Simulation summary

GGA-PBEsol predicts that KBaAs [F-43m] (remark: doubtful) has a static dielectric constant of 11. r²SCAN gives Al3GaN2Sb2 [P3m1] a V/N of 18 Å^3/atom. r²SCAN gives AlTiSi [Cmcm] a V/N of 15 Å^3/atom. HSE gives CoCaF6 [R-3m] (on the lattice of BaCoF6) a lowest optical-branch frequency at the BZ center (negative for an imaginary mode) of -149.0 cm^-1. AM05 predicts that In2AsSb [P4/nmm] has a ΔEf of 0.0 eV/atom. r²SCAN gives alpha-SrSiO3 [C2/c] (+1.2% biaxial strain in the (001) plane) a static dielectric constant of 7. Experimentally, unstrained SrSiO3 (C2/c) has a static permittivity of 7 (approximate value). r²SCAN gives Ba2MgB2O6 [R-3m] a c33 of 113.2 GPa, a c44 of 13.78 GPa, a Hill-averaged Poisson ratio of 0.366, a speed of sound (longitudinal, polycrystalline) of 5.250 km s⁻¹, a polycrystalline transverse sound velocity of 2.410 km s⁻¹ and a Debye temperature from elastic constants of 349.2 K. TASK predicts that SnCdLi2Br6 [R3] has a computed band gap of 3.5 eV. HSE gives LiHTe [Ama2] a computed minimum vertical band gap of 3.024 eV and a harmonic mean of the directional hole effective masses of 0.609 m_0. PET-OMAD-S (machine-learned potential) predicts that NbMo [Fd-3m] (remark: without LO-TO splitting) has an ω_max(Γ) of 249 cm^-1. HSEsol gives MoWV2 [Fm-3m] (at 1.5 GPa) a lowest optical-branch frequency at the BZ center (negative for an imaginary mode) of 193.0 cm^-1. rMS-RPBEl gives W3Ru [Pm-3n] a DOS within ~0.2 eV of EF of 1.022 states/eV per atom. GGA-PBEsol gives CoSi (cobalt monosilicide) [Pnma] a V/N of 11 Å^3/atom. LDA gives Ni3Co [R-3m] a magnetic moment of 0.8 Bohr magnetons per atom. Experimentally, Co0.25Ni0.75 (alloy, fcc, Fm-3m) has a saturation moment per atom of 0.876 μB (298 K). vdW-DF predicts that Bi4SSe5 [C2/m] has a computed band gap of 0.2 eV. GGA-PBEsol gives AgNi7 [Fm-3m] a lowest optical-branch frequency at the BZ center (negative for an imaginary mode) of 110.7 cm^-1.